Simulation summary

| Compound | System | Method | Remark | Nuclear quadrupole coupling constant C_Q of ⁷¹Ga [MHz] | EFG asymmetry parameter η |
|---|---|---|---|---|---|
| amorphous InGaZnO<sub>4</sub> generated with a cooling rate of 270 K/ps | Ga atom (neighbours O at 1.81, 1.85 and 1.99 Å; H at 1.55 Å; nearest metal Zn at 2.70 Å; 1.55 Å from the defect) at interstitial H (charge -1; as H on metal; nearest metals Ga at 1.6 Å, Zn at 3.0 Å, In at 3.0 Å, Zn at 3.1 Å and Ga at 3.2 Å) | LAK on r²SCAN geometries | such values missed their lab check; a learned potential made the glass; usually not the lowest form at this charge; includes a lasting rearrangement of the glass | 33.7 | 0.66 |